{"formula": "O9 Pb3 Ti2 Zr1", "sg": "Pmm2", "case": "+1% biaxial strain in the (010) plane", "xc": "vdW-DF-C09", "theoretical smallest direct gap [eV]": 2.417}
{"formula": "Ga3 In1 N4", "sg": "Cm", "case": "+3% biaxial strain in the (100) plane", "xc": "GFN1-xTB (tight binding)", "volume [Å3/atom]": 14.5}
{"formula": "Ga2 Mn3 N2 V3", "sg": "P-4m2", "xc": "MACE-MPA-0 (machine-learned potential)", "lowest Γ-point phonon frequency excluding acoustic modes (imaginary reported as negative) [cm-1]": 101.9}
{"formula": "Ti3CN2", "sg": "P-3m1", "case": "+4.5% shear strain between [0001] and [11-20]", "xc": "LDA", "density of states within about 0.2 eV of the Fermi energy [states/eV per atom]": 0.382}
{"formula": "Al1 Fe2 Sb1 Y2", "sg": "Amm2", "xc": "r2SCAN", "density of states within about 0.2 eV of the Fermi energy [states/eV per atom]": 0.700, "spin polarisation near the Fermi level [%]": 3.41, "largest local spin magnetic moment μ_spin [μB]": 2.697}
{"formula": "PtO2", "case": "sheet", "xc": "PW91", "in-plane ⟨Y_2D⟩ [N/m]": 134.0}
{"formula": "C1 N2 Nb2 Ti1", "sg": "Imm2", "xc": "PBEsol", "maximum first-shell Nb–neighbour separation r_max [Å]": 2.222}
{"formula": "Be1 O2 Zn1", "sg": "P3m1", "case": "-1.5% uniaxial strain along [1-100]", "xc": "PBE", "remark": "without LO-TO splitting", "top zone-centre optical mode [cm-1]": 823}
{"formula": "Ba1 O6 V2 Y1", "sg": "P-1", "xc": "PBE+U", "largest local spin magnetic moment μ_spin [μB]": 1.830}
{"formula": "Hf2SnS3Se3", "case": "sheet, +3% biaxial strain in its plane", "xc": "PBEsol", "E_vac − E_VBM [eV]": 6.21}
{"formula": "S7 Se1 Sn4", "sg": "R3m", "xc": "PBEsol", "ΔE_f [eV/atom]": -0.44}
{"formula": "Br1 Cl3 K4", "sg": "R-3m", "xc": "PBEsol", "volume [Å3/atom]": 31.5}
{"formula": "iron palladium (FePd)", "sg": "P63/mmc", "xc": "EAM (force field)", "remark": "without LO-TO splitting", "top zone-centre optical mode [cm-1]": 240}
{"formula": "As2 Co1 Li2 Mn1", "sg": "P-4m2", "case": "+0.8% uniaxial strain along [100]", "xc": "PBE", "remark": "doubtful", "volume [Å3/atom]": 15.1}
{"formula": "Co1 Mo2", "sg": "Fm-3m", "xc": "MACE-MPA-0 (machine-learned potential)", "remark": "not the ground state", "ΔE_f [eV/atom]": 0.64}
{"formula": "BiSbSe2Te", "sg": "R3m", "xc": "r2SCAN", "harmonic mean of the directional hole effective masses [mₑ]": 0.127}
{"formula": "Ca2 Hf1 O6 Zr1", "sg": "Fm-3m", "case": "on the lattice of Sr2ZrHfO6", "xc": "mBJ", "electron band mass [mₑ]": 0.66}
{"formula": "Ru3 Ti2 W1", "sg": "Cmmm", "xc": "PBE", "density of states within about 0.2 eV of the Fermi energy [states/eV per atom]": 1.016}
{"formula": "cadmium tin arsenide (CdSnAs2)", "sg": "P-4m2", "xc": "r2SCAN+D3(BJ)", "elastic Debye temperature θ_D [K]": 230.2, "observed": "CdSnAs2 (I-42d): Debye temperature 234 K (from data near 4 K, thermal conductivity)"}
{"formula": "SrMg2F6", "sg": "P-3m1", "xc": "revPBE+D3(BJ)", "volume [Å3/atom]": 12.4}
{"formula": "O6 Pb2 Zr1", "sg": "C222", "xc": "SCAN", "remark": "doubtful", "harmonic mean of the directional hole effective masses [mₑ]": 7.180}
{"formula": "BaSrZr2O6", "sg": "Fm-3m", "xc": "r2SCAN", "density ρ [g cm⁻³]": 5.726, "⟨d_NN⟩ [Å]": 2.263, "unit-cell edge length a [Å]": 8.358, "average distance from the Zr site to its 6 nearest neighbors [Å]": 2.090}
{"formula": "lanthanum yttrium sulfide (LaYS3)", "sg": "P3m1", "xc": "PBE", "bulk modulus K [GPa]": 61}
{"formula": "Cu3 Ni3 Sn2", "sg": "Amm2", "case": "+0.75% biaxial strain in the (001) plane", "xc": "PBEsol", "unit-cell edge length a [Å]": 4.278, "lattice parameter b [Å]": 5.396, "unit-cell edge length c [Å]": 9.117, "density ρ [g cm⁻³]": 9.534, "⟨d_NN⟩ [Å]": 2.543, "shortest Sn–neighbor distance in the first coordination shell [Å]": 2.619}